monoclinic LaCuS2 (lanthanum copper sulfide) (P21/c), gap: HSE06, wavelength: 589, thickness: 500 / r2SCAN with independent particles and HSE06's gap, at 589 nm / refractive index at 589 nm, if that lies below the direct gap: 3.07 / birefringence at 589 nm, if that lies below the direct gap: 0.200
hexagonal caesium manganese bromide (P63/mmc) / r2SCAN+U+rVV10 / density: 4.42 g/cm³ / energy above competing phases: -32 meV/atom [experiment: density 4.33 g/cm³ (CsNiCl3 type, X-ray density)]
tetragonal intermetallic LaMnTl (P4/nmm) / r2SCAN with spin-orbit coupling in second variation / orbital moment of the most magnetic atom in r2SCAN: 0.007 μB
Fe8O9 (R-3) / r2SCAN+U / formation energy: -1.49 eV/atom